DFT results

At the DFT-r2SCAN level, Rh2O3(II)-type Al₂O₃ shows a hole mass (harmonic mean over directions) of 1.065 m_e.